Formula & Case & Theory & Effective coordination number of Tb & Mean bond length of Tb [Å] & Effective coordination number of Hf & Mean bond length of Hf [Å] & Effective coordination number of O & Mean bond length of O [Å] \\
\hline
Tb-doped polar orthorhombic HfO2 (Pca2₁) with Tb on 6.25% of cation sites and charge-compensating vacancies on 1.56% of O sites & zero pressure, one Hf30Tb2O63 SQS & r2SCAN+rVV10 & 6.4 & 2.278 & 6.7 & 2.129 & 3.4 & 2.133 \\